Calculated properties

Formula	Space group	System	Method	Remark	Energy difference ΔE with respect to the unstrained lattice [meV atom⁻¹]	Average in-plane normal stress (+ tensile, − compressive) [GPa]
orthorhombic Fe₃Pd₃Mn₂	Pmmm	+1.6% biaxial strain in the (001) plane, other dimensions held	PET-OMat-S (machine-learned potential)	not the ground state	6.890	4.766